Computed values

1. amorphous InGaZnO4 (cooled at 3 K/ps), metal atom (of those within 4 Å) whose 1s level changes most at interstitial H (charge +1): HSE06 ΔSCF on r²SCAN geometries (remark: not checked against measurements; a learned potential made the glass; without the cell's charged background, about 0.2 eV higher per unit of positive charge; most sites include a lasting rearrangement of the glass) Zn 2p core-level shift (CLS) averaged over 6 Zn sites and referenced to the mean Zn binding energy in the defect-free film 0.19 eV, minimum Zn 2p core-level binding-energy shift over 6 Zn sites (relative to the Zn mean in the defect-free film) -0.21 eV, Zn 2p core-level shift (CLS) from the mean Zn 2p BE of the defect-free film, maximum across the 6 sites that are Zn 0.73 eV